Formula  Symmetry  Case  Functional  Remark  Result
monoclinic zirconium dioxide  P2_1/c, monoclinic  Mn substituting for Zr (Mn_Zr), overall spin moment 3 μB when the defect charge is 0, 4 μB when it is -1  DD-r²SCAN  such values missed their lab check  vertical PL energy, conduction band electron captured by the defect at q = 0 2.42 eV; vertical photoionization energy for electron emission from charge state -1 5.09 eV
rutile GeO2  P42/mnm  Zn on Ge's site, net spin 1 μB at charge -1 and 0 μB at charge -2  DFT (r2SCAN)  such energies were too low in their lab check  vertical PL energy, conduction band electron captured by the defect at q = -1 1.25 eV; vertical photoionization energy for electron emission from charge state -2 2.44 eV; vertical photoluminescence energy for hole capture at charge -2 0.07 eV; E_abs for hole photoemission to the valence band from q = -1 (vertical) 1.25 eV
α-aluminum oxide  R-3c, rhombohedral  C substituting for O (C_O), overall spin moment 1 μB when the defect charge is +1, 2 μB when it is 0  DD-r²SCAN  one charge is never the lowest (negative U); a lower electronic state was found; such values missed their lab check  vertical PL energy, conduction band electron captured by the defect at q = +1 1.05 eV; vertical photoionization energy for electron emission from charge state 0 8.33 eV; vertical photoluminescence energy for hole capture at charge 0 1.81 eV; E_abs for hole photoemission to the valence band from q = +1 (vertical) 9.10 eV
m-hafnia  -  oxygen divacancy (V_O–V_O), 4-fold Hf-coordinated O site (mean distance 2.20 Å) and 3-fold Hf-coordinated O site (mean distance 2.08 Å), total magnetic moment 1 μB for q = +1 and 0 μB for q = 0  DFT (r2SCAN)  the host also self-traps holes; such energies were too low in their lab check  vertical photoluminescence energy for hole capture at charge 0 2.66 eV; E_abs for hole photoemission to the valence band from q = +1 (vertical) 4.11 eV